Computed values

## FeSN (Pmn2₁)
rVV10 results
remark: doubtful: it includes the strain energy of another functional's geometry
energy of mixing from FeN2 and FeS2 in the Pnnm structure: 138.4 meV/atom